DFT results

HSE06 gives a vacancy of Ga in zinc-blende GaAs (F-43m) (charge -1, spin 1, about C3v symmetry, nucleus: As with 4 Ga at 2.45 to 2.47 Å, 4.12 Å from the atom with the most spin, mean of 3 alike) (remark: probably depends on the cell's size; the isotropic part lacks core polarization; in a test radical the isotropic part was over 25% off the all-electron value) a ⁷⁵As principal hyperfine coupling constant of smallest magnitude of -1.01 MHz, an intermediate-magnitude principal value of the ⁷⁵As hyperfine tensor of -1.31 MHz and an arsenic-75 hyperfine tensor eigenvalue with the largest absolute value of 16.7 MHz.

HSE06 predicts that polar o-HfO2 co-doped with cation-site Nb (3.12%) and anion-site N (1.56%) (stress-free, one quasi-random Hf31NbO63N cell) (remark: not checked against measurements) has an a of 5.246 Å, a b of 5.029 Å and a lattice constant c of 5.060 Å.

ωB97X-D3(BJ) gives gaseous BH2(AsH3)⁺ (singlet, cation of: (arsine)dihydridoboron) a zero-point energy of 1.237 eV, a lowest harmonic frequency of 41 cm-1 and a largest harmonic wavenumber of 2830 cm-1.

a collision-limit estimate on PBE0-D3(BJ) predicts that the gas-phase reaction ZnMe(tBu) → ZnMe + tBu (remark: not checked against measurements) has a log10 of the upper limit to the high-pressure-limit rate constant (s⁻¹) at 200 °C of -6.1, a log10 of the upper limit to the high-pressure-limit rate constant (s⁻¹) at 300 °C of -1.7 and a log10 of the upper limit to the high-pressure-limit rate constant (s⁻¹) at 400 °C of 1.4.

r2SCAN+rVV10 predicts that polar orthorhombic (Pca21) ZrO2 ((001) film at +1% biaxial strain, uniform polarization reversal through the tetragonal structure) (remark: not checked against measurements) has a ferroelectric switching barrier of 42.6 meV per formula unit and a Psp (half the switching charge along c) of 49.9 μC/cm2.

ωB97X-D3(BJ) predicts that gaseous InMe3(NHMe2)⁻ (doublet, in loosely held pieces, anion of: (dimethylamine)trimethylindium) (remark: the ion is at best metastable) has a minimum internuclear distance r_min(In–C) of 2.237 Å and a distance between the indium and nitrogen atoms of 3.863 Å.

r2SCAN gives interstitial Al in wurtzite AlN (P63mc) (charge +3) (remark: such values missed their lab check, which had only other elements) an Al 2p XPS binding energy shift from the pristine host (initial-state approximation, one atom 0.0 Å away from the defect center) of 3.15 eV, an initial-state ΔEB(Al 2p) w.r.t. perfect crystal (avg. of 2 atoms at r = 2.4 Å from defect center, lower-valued of 2 site types at this r) of 1.98 eV, an initial-state Al 2p core-level binding energy shift relative to the pristine crystal for an atom 2.4 Å from the defect center (higher value of 2 inequivalent site types at that distance) of 2.14 eV, an average change in aluminum 2p binding energy from its perfect-crystal value for 2 atoms 2.5 Å from the defect center (initial-state approximation) of 1.48 eV, an Al 2p XPS binding energy shift from the pristine host (initial-state approximation, one atom 2.7 Å away from the defect center) of 1.62 eV and an average change in aluminum 2p binding energy from its perfect-crystal value for 2 atoms 3.6 Å from the defect center (initial-state approximation) of 1.45 eV.

r2SCAN-D4/SMD//B3LYP-D4 gives the aqueous cleavage of the Ge-S bond of Ge(OH)3-SGeH3 (a cluster model of sulfur-passivated germanium) by H2O2 (keeping its O-O bond) (3 further explicit waters, etchant at 1 mol/L, an alternative to the lowest path found, associative path) (remark: this method missed its lab check) an effective activation Gibbs energy at 25 °C (maximum rise above the lowest preceding minimum, reactants included) of 86.5 kJ/mol.

r2SCAN+rVV10 predicts that the reaction O-H* + MoCl5 → O-MoCl4* + HCl at a full inhibitor layer of butylphosphonic acid (bound by BuPO3H2 + OH* → PC4H10O3* + H2O; 3.3 per nm²) on amorphous HfO2 with 6.7 OH per nm² (1.19 nm² cell) (remark: an unconfirmed saddle; one patch of a glass that a learned potential made) has a transition-state Bader charge of the reacting Mo atom of 2.27 e and a transition-state Bader charge of the reacting Cl atom of -0.51 e.

r2SCAN+rVV10 predicts that HCOOH on the dehydroxylated, siloxane-bridged α-quartz SiO2(0001) surface (coverage 0.70 per nm², intact) has a surface preparation energy (distortion to the adsorption geometry) of 0.02 eV, a deformation energy of the adsorbate of 0.00 eV, an adsorbate-slab interaction energy, excluding deformation energies of -0.38 eV, a non-local van der Waals contribution to the adsorption energy of -0.14 eV, a zero-point energy change upon adsorption (ΔZPE) of 0.02 eV and a largest harmonic wavenumber of the adsorbed species of 3654 cm-1.

ωB97M-V/SMD//B3LYP-D4 gives the transition state in the aqueous cleavage of the Ga-N bond of Ga(OH)2(H2O)-NH2 (a cluster model of GaN) by OH⁻ (3 further explicit waters, etchant at 1 mol/L, hydrolysis; at this point: Ga-N breaks) a Wiberg bond index of the Ga–N bond to the leaving group of 0.13, an intrinsic atomic orbital partial charge on the central gallium atom of 1.29 e and an intrinsic atomic orbital (IAO) charge of the departing nitrogen of -0.83 e.

one-shot HSE06 on r2SCAN+rVV10 orbitals and geometries predicts that a free-standing (011) film of 8 cation layers cut from polar orthorhombic (Pca21) Hf0.5Zr0.5O2 (polar axis c, Hf and Zr in alternate planes, with 1 × (F⁻ added on the positive face and O replaced by F on the negative face) per 37 Å² cell) (remark: this method missed its lab check; the k-mesh can miss a band edge) has an IE from the bulk valence band edge (P⁺ face) of 9.38 eV and an IE from the bulk valence band edge (P⁻ face) of 7.34 eV.

transition-state theory on r2SCAN+rVV10 gives the reaction TiCl4 → TiCl2* + Cl* + Cl* (in which further bonds part too) on pristine W(110) (1.13 nm² cell, gas at 10 Pa) (remark: this method missed its lab check on sticking probabilities; an upper limit; no saddle was found; other bonds change too) a common logarithm of the net per-site reaction rate in s⁻¹ at 150 °C, competition from other reactions ignored of 4.3, a common logarithm of the net per-site reaction rate in s⁻¹ at 250 °C, competition from other reactions ignored of 4.2, a common logarithm of the net per-site reaction rate in s⁻¹ at 350 °C, competition from other reactions ignored of 4.2 and a common logarithm of the net per-site reaction rate in s⁻¹ at 450 °C, competition from other reactions ignored of 4.2.

r2SCAN-D4//ωB97X-D3(BJ) predicts that an intermediate of the gas-phase ligand exchange Pt(CH3)2(cod) + AlH3 → PtH(CH3)(cod) + AlH2(CH3) (singlet, with both the old and the new bonds; cod: 1,5-cyclooctadiene) (remark: not checked against measurements) has a ΔH(298 K) relative to separated reactants of -91.7 kJ/mol.

B2GP-PLYP-D3(BJ)//ωB97X-D3(BJ) predicts that the gas-phase dissociative ionization e⁻ + GeH2(tBu) → GeH2 + tBu⁺ + 2 e⁻ (remark: not checked against measurements) has a thermodynamic energy threshold E_thr at 0 K of 8.58 eV.

r2SCAN gives Sn on Ga's site next to a vacancy of Ga in wurtzite GaN (P63mc) (charge -2) (remark: such values missed their lab check) a N 1s XPS binding energy shift from the pristine host (initial-state approximation, one atom 1.3 Å away from the defect center) of -1.60 eV, a N 1s XPS binding energy shift from the pristine host (initial-state approximation, one atom 2.2 Å away from the defect center) of -1.98 eV, an average change in nitrogen 1s binding energy from its perfect-crystal value for 2 atoms 2.6 Å from the defect center (initial-state approximation) of -0.29 eV, an average change in nitrogen 1s binding energy from its perfect-crystal value for 2 atoms 3.2 Å from the defect center (initial-state approximation) of -2.27 eV and a N 1s XPS binding energy shift from the pristine host (initial-state approximation, one atom 3.5 Å away from the defect center) of -0.38 eV.

r2SCAN gives the 12 O atoms (those within 4 Å of the defect) at an O vacancy holding two H (charge 0; as two H on metals; the missing O was bonded to 1 In, 1 Ga and 1 Zn; nearest metals Ga at 2.0 Å, Zn at 2.2 Å, In at 2.2 Å, Ga at 3.0 Å and Zn at 3.7 Å) in amorphous InGaZnO4 with a low mass density of 4.75 g cm⁻³ (remark: not checked against measurements; a learned potential made the glass) a mean O 1s binding energy shift in the initial-state approximation, relative to the same atoms without the defect of -0.01 eV.

HISS gives a Si dangling bond (backed by two Ge and one O) with added Br near the interface of HfO2/SiO2 on Si0.75Ge0.25(001) strained to Si (0.4 Å into the Si0.75Ge0.25 from interface 4, the lower (001) face of Si0.75Ge0.25 against SiO2) (remark: one site in one model; shallow levels aren't counted; a lower structure may be missing) a stable charge state across the Si0.75Ge0.25 band gap of 0.00 e.

r2SCAN gives a Zn atom (bonded to 5 O; 3.49 Å from the defect) at interstitial H (charge -1; as H on metal; nearest metals In at 1.8 Å, Ga at 2.6 Å, Zn at 2.7 Å, Zn at 2.7 Å and In at 2.7 Å) in amorphous In-Ga-Zn oxide (In:Ga:Zn = 2:1:1) (remark: such values missed their lab check; a learned potential made the glass; usually not the lowest form at this charge; includes a lasting rearrangement of the glass) a ⁶⁷Zn quadrupolar coupling constant C_Q of 21.7 MHz and an asymmetry parameter of the nuclear quadrupole interaction of 0.86.

transition-state theory on rev-vdW-DF2//r2SCAN+rVV10 gives the reaction ethanedithiol → C2H5S2* + H* (by C-H scission; ethanedithiol = 1,2-ethanedithiol) on pristine Ru(0001) (1.01 nm² cell, gas at 10 Pa) (remark: this method missed its lab check on sticking probabilities; with estimated vibrations) a common logarithm of the net per-site reaction rate in s⁻¹ at 150 °C, competition from other reactions ignored of 4.4, a common logarithm of the net per-site reaction rate in s⁻¹ at 250 °C, competition from other reactions ignored of 4.4, a common logarithm of the net per-site reaction rate in s⁻¹ at 350 °C, competition from other reactions ignored of 4.3 and a common logarithm of the net per-site reaction rate in s⁻¹ at 450 °C, competition from other reactions ignored of 4.3.

ωB97M-V//ωB97X-D3(BJ) predicts that gaseous In(NH3)⁻ (in loosely held pieces, anion of: ammineindium) has a ground-state spin multiplicity (2S + 1) of 3.

a mean-field microkinetic model on rev-vdW-DF2 (worse than guessing on published processes) gives thermal atomic layer deposition of Mo on Mo(110) from Mo(CO)6 and H2O, with Mo(CO)6 dosed first (doses: 10 Pa for 2 s then 100 Pa for 10 s, with 5 s purges) (remark: this model missed its lab check; the model has no sink for the precursor's carbon, so any that stays limits growth; saturation is unsure, as dense layers rebuild the surface; unlimited, CVD-like growth from an endless supply of gas, with solid C favoured) a net Mo atom uptake per ALD cycle at 200 °C of 75 atoms/nm², a net Mo atom uptake per ALD cycle at 300 °C of 19000 atoms/nm² and a net Mo atom uptake per ALD cycle at 400 °C of 120000 atoms/nm².

ωB97M-V//ωB97X-D3(BJ) predicts that gaseous Ni(OH)(acac) (name: (acetylacetonato)(hydroxo)nickel) has an anion energy change on optimisation from the neutral molecule's geometry of -0.31 eV.

PBEsol ΔSCF on r2SCAN+rVV10 geometries gives a Si atom (bonded to 2 H and 2 N) of gaseous bis(tert-butylamino)silane (SiH2(NHtBu)2) (isolated molecule) a binding energy Eb of the silicon 2p3/2 level with respect to the vacuum level on a scale anchored to one measured peak of 106.21 eV and a Si 2p3/2 BE shift from Si with 4 bonded H neighbors in SiH4 vapor of -0.89 eV.

ωB97M-V/SMD//B3LYP-D4 gives the first intermediate (INT1) of the In(OH)F(H2O)-NHIn(OH)2(H2O) + HF2⁻ reaction in water (In–N bond cleavage, cluster model of InN) (3 further explicit waters, etchant at 1 mol/L, a path on which the metal first binds the new group; at this point: with the bond whole and a new group other than water on the metal) a Wiberg bond index of the In–N bond to the leaving group of 0.41, an intrinsic atomic orbital partial charge on the central indium atom of 1.56 e and an intrinsic atomic orbital (IAO) charge of the departing nitrogen of -1.01 e.

r2SCAN with a full core hole gives an O atom (neighbours Ga at 1.89 Å (which has 5 O), In at 2.03 Å (4 O), In at 2.17 Å (5 O); 2.61 Å from the defect) at an O vacancy (charge +2; the missing O was bonded to 4 In; nearest metals In at 2.4 Å, Ga at 2.4 Å, In at 2.6 Å, In at 2.7 Å and In at 2.7 Å) in In-Ga-Zn oxide (amorphous, 3:1:1 metal atomic ratio) (remark: such values missed their lab check; a learned potential made the glass; the structure isn't a minimum in HSE06) a change in oxygen K-edge X-ray absorption onset energy from that of the same atom without the defect of -0.15 eV and a shift of the intensity-weighted mean energy of the O K-edge absorption vs. the same atom with the defect absent of -0.14 eV.

r2SCAN+rVV10 predicts that polar orthorhombic (Pca21) Hf0.5Zr0.5O2 with Mg on 3.12% of the cation sites and compensating vacancies on 1.56% of the O sites (clamped to the polar phase's (001) plane at 0% biaxial strain, in its own lowest orientation, one quasi-random Zr16Hf15MgO63 cell) has a volume per cation site of 33.50 Å3 and an in-plane film stress, averaged over the two in-plane directions (tensile > 0) of 0.0 GPa.

transition-state theory on r2SCAN+rVV10 predicts that the reaction Si-O + H2O → Si-OH + H-O of one molecule with one Si-O bond in a-SiO_x with x = 1.75 (simulation cell: Si40O70) (at one 1.62 Å bond picked as typical, with the attacked Si bonded to 4 O, and the leaving O to 2 Si at an angle of 125° to the bond) (remark: not checked against measurements; the glass is a bond-switching model; the highest of 2 saddles; no tunnelling or back reaction) has a log10 of the pre-exponential factor in s⁻¹ at 25 °C, including the zero-point contribution of 12.7, a log10 of the first-order rate constant in s⁻¹ at 400 °C for a molecule adjacent to the bond of -0.5, a log10(r/s⁻¹) for the per-bond rate r at 400 °C and an equilibrium gas pressure of 1 bar of -3.6, a log10 of the pre-exponential factor in s⁻¹ at 400 °C, including the zero-point contribution of 11.7, a log10 of the first-order rate constant in s⁻¹ at 900 °C for a molecule adjacent to the bond of 4.4 and a log10(r/s⁻¹) for the per-bond rate r at 900 °C and an equilibrium gas pressure of 1 bar of 0.2.

harmonic transition-state theory on rev-vdW-DF2 predicts that the elementary step CH2CHCH* + * → C2H2* + CH2* on Si-terminated CoSi2(111) (remark: this method missed its lab check on barriers) has a log10 kf(200 °C) in s⁻¹ of 3.4, a log10 kf(300 °C) in s⁻¹ of 5.1, a log10 kf(400 °C) in s⁻¹ of 6.3 and a base-10 logarithm of the per-site reverse rate constant in s⁻¹ at 300 °C and unit coverages of 4.8.

harmonic transition-state theory on RPBE//rev-vdW-DF2 predicts that chlorine transfer from SiBrCl3* to the Sc/Si-terminated ScSi(010) surface (c < a < b axis convention) to give SiBrCl2* and Cl* (remark: the program warned about an electronic state; it probably has a faster way to split; no saddle, as the path falls straight to the products; a reactant or product has no intact minimum) has a base-10 logarithm of the per-site reverse rate constant in s⁻¹ at 300 °C and unit coverages of -16.8.

HSE06 on r2SCAN+rVV10 geometries gives O-deficient t-HfO2 (P42/nmc) with 3.12% of O sites vacant and uncompensated (clamped to the polar phase's (111) plane at -2% biaxial strain, in its own lowest orientation, Hf32O62 cell) (remark: not checked against measurements; the tetragonal cell is distorted, and is tetragonal only on average) an offset of the highest occupied level from that of the polar Pca2_1 film, aligned at the anions of 0.28 eV and a conduction band minimum relative to that of the polar Pca21 film (aligned at the anions) of 0.11 eV.

ωB97M-V//PBE0-D3(BJ) predicts that the gas-phase reaction PH2(NHtBu) → PH2(NH2) + Me2C=CH2 (remark: not checked against measurements) has a ΔH^‡(298 K), single step of 296.2 kJ/mol, a ΔG^‡ for one step at 298 K, 1 bar of 292 kJ/mol, a ΔG^‡ for one step at 500 K, 1 bar of 289 kJ/mol and a ΔG^‡ for one step at 700 K, 1 bar of 287 kJ/mol.